Simulation summary

Ge (Fd-3m) with Al on 3.12% of the Ge sites (1.4×10²¹ cm⁻³), periodic array of neutral dopants, at the undoped r2SCAN lattice, no spin-orbit coupling, conduction band edge taken at L; TASK on r2SCAN geometries (remark: the same calculation in HSE06 missed its lab check); absorption-edge blueshift: 0.952 eV; hole conductivity effective mass: 0.302 m0; unscreened free-carrier plasma energy: 2.50 eV
β-Ga2O3 (C2/m) with Sn on 8.33% of the Ga sites (3.2×10²¹ cm⁻³), periodic array of neutral dopants, site beside 6 O, at the undoped r2SCAN lattice, site symmetry m, no spin-orbit coupling; r2SCAN (remark: the same calculation in HSE06 missed its lab check); optical bandgap increase with E_F raised rigidly in the undoped host bands to give the same electron count: 1.910 eV; Drude effective mass of the dopant-free host with as many conduction electrons, modelled with rigid bands: 0.593 m0; unscreened plasma energy E_p for an equal density of conduction electrons in the frozen band structure of the undoped crystal: 2.72 eV
C2/m β-Ga2O3 with 8.33% W-for-Ga substitution (3.2×10²¹ dopants per cm³), neutral dopant in a periodic supercell, site coordinated by 6 O, undoped r2SCAN lattice parameters, C_s site symmetry, without SOC; r2SCAN (remark: the same calculation in HSE06 missed its lab check; dopant states pin the Fermi level, so the carrier count is an estimate); optical bandgap increase with E_F raised rigidly in the undoped host bands to give the same electron count: 0.377 eV; Drude effective mass of the dopant-free host with as many conduction electrons, modelled with rigid bands: 0.314 m0; unscreened plasma energy E_p for an equal density of conduction electrons in the frozen band structure of the undoped crystal: 0.835 eV
hexagonal GaN (P63mc) in which Zn substitutes for 2.08% of the Ga (dopant concentration 9.2×10²⁰ cm⁻³), regularly spaced neutral dopants, constrained to the pristine r2SCAN cell, no SO coupling; LAK on r2SCAN geometries (remark: the same calculation in HSE06 missed its lab check); Moss–Burstein shift from rigid-band doping of the pure host to the same hole concentration: 0.227 eV; rigid-band m*_opt of the dopant-free host at matched hole concentration: 1.47 m0; bare plasma frequency ω_p of the pristine host under rigid-band p-type doping to the same carrier density: 0.927 eV
Ge (Fd-3m) with As on 1.56% of the Ge sites (6.8×10²⁰ cm⁻³), periodic array of neutral dopants, at the undoped r2SCAN lattice, no spin-orbit coupling, conduction band edge taken at L; HSE06 on r2SCAN geometries (remark: this method missed its lab check; the sampled k-points may miss some valleys); shift of the absorption edge to higher energy in the dopant-free host with the same number of extra electrons in jellium: 0.438 eV; m*_e,opt of the undoped host at matched carrier density with jellium compensation: 0.166 m0; unscreened ħω_p (undoped host, same electron count, jellium background): 2.38 eV
bulk Ge (Fd-3m) containing In_Ge defects at a site fraction of 1.56% (6.8×10²⁰ cm⁻³), periodic dopants in charge state q = 0, undoped lattice parameters from r2SCAN, w/o SOC, CB edge taken as E_c(L); TASK on r2SCAN geometries (remark: the same calculation in HSE06 missed its lab check); increase in the optical gap ΔE_g,opt (undoped host, equal hole density in jellium): 0.678 eV; optical effective mass for the same hole doping modelled by a uniform neutralising background instead of dopants: 0.268 m0; unscreened plasmon energy of the undoped host at matched hole density in a homogeneous neutralizing background: 1.87 eV
Ge (Fd-3m) with B on 0.781% of the Ge sites (3.4×10²⁰ cm⁻³), periodic array of neutral dopants, at the undoped r2SCAN lattice, no spin-orbit coupling, conduction band edge taken at L; r2SCAN (remark: the same calculation in HSE06 missed its lab check); increase in the optical gap ΔE_g,opt (undoped host, equal hole density in jellium): 0.425 eV; optical effective mass for the same hole doping modelled by a uniform neutralising background instead of dopants: 0.267 m0; unscreened plasmon energy of the undoped host at matched hole density in a homogeneous neutralizing background: 1.33 eV
bulk Ge (Fd-3m) containing Al_Ge defects at a site fraction of 1.85% (8.1×10²⁰ cm⁻³), periodic dopants in charge state q = 0, undoped lattice parameters from r2SCAN, w/o SOC, CB edge taken as E_c(L); r2SCAN (remark: the same calculation in HSE06 missed its lab check); Moss–Burstein shift from rigid-band doping of the pure host to the same hole concentration: 0.677 eV; rigid-band m*_opt of the dopant-free host at matched hole concentration: 0.293 m0; bare plasma frequency ω_p of the pristine host under rigid-band p-type doping to the same carrier density: 1.95 eV
tantalum-doped β-Ga2O3 (C2/m) at a doping level of 6.3×10²⁰ cm⁻³ (1.67% of the gallium sites), periodic neutral impurity centers, 6 O in the first coordination shell, pristine r2SCAN lattice vectors, non-SOC calculation; r2SCAN (remark: the same calculation in HSE06 missed its lab check); optical bandgap increase with E_F raised rigidly in the undoped host bands to give the same electron count: 0.845 eV; Drude effective mass of the dopant-free host with as many conduction electrons, modelled with rigid bands: 0.390 m0; unscreened plasma energy E_p for an equal density of conduction electrons in the frozen band structure of the undoped crystal: 1.50 eV
ZnO (P63mc) with Ti on 6.25% of the Zn sites (2.6×10²¹ cm⁻³), periodic array of neutral dopants, at the undoped r2SCAN lattice, no spin-orbit coupling; HSE06 on r2SCAN geometries (remark: this method missed its lab check); optical bandgap increase with E_F raised rigidly in the undoped host bands to give the same electron count: 1.999 eV; Drude effective mass of the dopant-free host with as many conduction electrons, modelled with rigid bands: 0.550 m0; unscreened plasma energy E_p for an equal density of conduction electrons in the frozen band structure of the undoped crystal: 2.57 eV
GaAs (F-43m) with 6.25% of the As atoms replaced by S (1.4×10²¹ cm⁻³), regularly spaced neutral dopants, constrained to the pristine r2SCAN cell, no SO coupling; HSE06 on r2SCAN geometries (remark: this method missed its lab check); optical bandgap increase with E_F raised rigidly in the undoped host bands to give the same electron count: 0.907 eV; Drude effective mass of the dopant-free host with as many conduction electrons, modelled with rigid bands: 0.235 m0; unscreened plasma energy E_p for an equal density of conduction electrons in the frozen band structure of the undoped crystal: 2.84 eV
hexagonal GaN (P63mc) in which Te substitutes for 1.39% of the N (dopant concentration 6.1×10²⁰ cm⁻³), regularly spaced neutral dopants, constrained to the pristine r2SCAN cell, no SO coupling; LAK on r2SCAN geometries (remark: the same calculation in HSE06 missed its lab check); optical bandgap increase with E_F raised rigidly in the undoped host bands to give the same electron count: 1.049 eV; Drude effective mass of the dopant-free host with as many conduction electrons, modelled with rigid bands: 0.373 m0; unscreened plasma energy E_p for an equal density of conduction electrons in the frozen band structure of the undoped crystal: 1.50 eV
tin-doped InP (F-43m) with a dopant concentration of 3.1×10²⁰ atoms/cm³ (1.56% of the indium replaced), periodic dopant array, charge state q = 0, cell fixed to the undoped r2SCAN+rVV10 lattice, no SOC; r2SCAN (remark: the same calculation in HSE06 missed its lab check; the sampled k-points may miss some valleys); shift of the absorption edge to higher energy in the dopant-free host with the same number of extra electrons in jellium: 0.887 eV; m*_e,opt of the undoped host at matched carrier density with jellium compensation: 0.258 m0; unscreened ħω_p (undoped host, same electron count, jellium background): 1.28 eV
tin-doped GaAs (F-43m) with a dopant concentration of 6.9×10²⁰ atoms/cm³ (3.12% of the gallium replaced), regularly spaced neutral dopants, constrained to the pristine r2SCAN cell, no SO coupling; r2SCAN (remark: the same calculation in HSE06 missed its lab check); optical bandgap increase with E_F raised rigidly in the undoped host bands to give the same electron count: 0.798 eV; Drude effective mass of the dopant-free host with as many conduction electrons, modelled with rigid bands: 0.198 m0; unscreened plasma energy E_p for an equal density of conduction electrons in the frozen band structure of the undoped crystal: 2.19 eV
InP (F-43m) with 6.25% of the In atoms replaced by Mg (1.2×10²¹ cm⁻³), periodic dopant array, charge state q = 0, cell fixed to the undoped r2SCAN+rVV10 lattice, no SOC; LAK on r2SCAN geometries (remark: the same calculation in HSE06 missed its lab check); absorption-edge blueshift: 0.544 eV; hole conductivity effective mass: 0.613 m0; unscreened free-carrier plasma energy: 1.66 eV
GaN (P63mc) with Si on 2.78% of the Ga sites (1.2×10²¹ cm⁻³), periodic array of neutral dopants, at the undoped r2SCAN lattice, no spin-orbit coupling; r2SCAN (remark: the same calculation in HSE06 missed its lab check); optical bandgap increase with E_F raised rigidly in the undoped host bands to give the same electron count: 1.526 eV; Drude effective mass of the dopant-free host with as many conduction electrons, modelled with rigid bands: 0.463 m0; unscreened plasma energy E_p for an equal density of conduction electrons in the frozen band structure of the undoped crystal: 1.91 eV
InGaZnO4:Si (R3m, 25% substitution on the In site, [Si] = 3.1×10²¹ cm⁻³), Ga/Zn layer-ordered crystal, periodic neutral dopants, pristine r2SCAN cell, no SOC; LAK on r2SCAN geometries (remark: the same calculation in HSE06 missed its lab check); optical bandgap increase with E_F raised rigidly in the undoped host bands to give the same electron count: 1.960 eV; Drude effective mass of the dopant-free host with as many conduction electrons, modelled with rigid bands: 0.646 m0; unscreened plasma energy E_p for an equal density of conduction electrons in the frozen band structure of the undoped crystal: 2.56 eV
heavily arsenic-doped germanium (Fd-3m, 3.12% of sites substituted, 1.4×10²¹ cm⁻³), periodic dopants in charge state q = 0, undoped lattice parameters from r2SCAN, w/o SOC, CB edge taken as E_c(L); LAK on r2SCAN geometries (remark: the same calculation in HSE06 missed its lab check); optical bandgap increase with E_F raised rigidly in the undoped host bands to give the same electron count: 0.486 eV; Drude effective mass of the dopant-free host with as many conduction electrons, modelled with rigid bands: 0.215 m0; unscreened plasma energy E_p for an equal density of conduction electrons in the frozen band structure of the undoped crystal: 2.96 eV
β-Ga2O3 (C2/m) with Hf on 2.5% of the Ga sites (9.5×10²⁰ cm⁻³), periodic array of neutral dopants, site beside 6 O, at the undoped r2SCAN lattice, no spin-orbit coupling; TASK on r2SCAN geometries (remark: the same calculation in HSE06 missed its lab check); optical bandgap increase with E_F raised rigidly in the undoped host bands to give the same electron count: 0.982 eV; Drude effective mass of the dopant-free host with as many conduction electrons, modelled with rigid bands: 0.438 m0; unscreened plasma energy E_p for an equal density of conduction electrons in the frozen band structure of the undoped crystal: 1.73 eV
fluorine-doped SnO2 (P42/mnm) with [F_O] = 5.7×10²⁰ cm⁻³ (1.04% of that sublattice), regularly spaced neutral dopants, constrained to the pristine r2SCAN cell, no SO coupling; TASK on r2SCAN geometries (remark: the same calculation in HSE06 missed its lab check); optical bandgap increase with E_F raised rigidly in the undoped host bands to give the same electron count: 0.956 eV; Drude effective mass of the dopant-free host with as many conduction electrons, modelled with rigid bands: 0.358 m0; unscreened plasma energy E_p for an equal density of conduction electrons in the frozen band structure of the undoped crystal: 1.49 eV
heavily indium-doped germanium (Fd-3m, 3.12% of sites substituted, 1.4×10²¹ cm⁻³), periodic dopants in charge state q = 0, undoped lattice parameters from r2SCAN, w/o SOC, CB edge taken as E_c(L); TASK on r2SCAN geometries (remark: the same calculation in HSE06 missed its lab check); Moss–Burstein shift from rigid-band doping of the pure host to the same hole concentration: 0.974 eV; rigid-band m*_opt of the dopant-free host at matched hole concentration: 0.297 m0; bare plasma frequency ω_p of the pristine host under rigid-band p-type doping to the same carrier density: 2.52 eV
InGaZnO4:Ta (R3m, 25% substitution on the Ga site, [Ta] = 3.1×10²¹ cm⁻³), Ga/Zn layer-ordered crystal, periodic neutral dopants, pristine r2SCAN cell, no SOC; r2SCAN (remark: the same calculation in HSE06 missed its lab check; dopant states pin the Fermi level, so the carrier count is an estimate); optical bandgap increase with E_F raised rigidly in the undoped host bands to give the same electron count: 2.207 eV; Drude effective mass of the dopant-free host with as many conduction electrons, modelled with rigid bands: 0.685 m0; unscreened plasma energy E_p for an equal density of conduction electrons in the frozen band structure of the undoped crystal: 2.80 eV
InGaZnO4 (R3m) with Si on 6.25% of the Zn sites (7.7×10²⁰ cm⁻³), crystal with Ga and Zn in separate layers, periodic array of neutral dopants, at the undoped r2SCAN lattice, site symmetry m, no spin-orbit coupling; r2SCAN (remark: the same calculation in HSE06 missed its lab check); optical bandgap increase with E_F raised rigidly in the undoped host bands to give the same electron count: 1.439 eV; Drude effective mass of the dopant-free host with as many conduction electrons, modelled with rigid bands: 0.498 m0; unscreened plasma energy E_p for an equal density of conduction electrons in the frozen band structure of the undoped crystal: 2.06 eV
ZnO:Ga (P63mc, [Ga] = 1.2×10²¹ cm⁻³, 2.78% of Zn sites), regularly spaced neutral dopants, constrained to the pristine r2SCAN cell, no SO coupling; HSE06 on r2SCAN geometries (remark: this method missed its lab check); optical bandgap increase with E_F raised rigidly in the undoped host bands to give the same electron count: 1.320 eV; Drude effective mass of the dopant-free host with as many conduction electrons, modelled with rigid bands: 0.447 m0; unscreened plasma energy E_p for an equal density of conduction electrons in the frozen band structure of the undoped crystal: 1.90 eV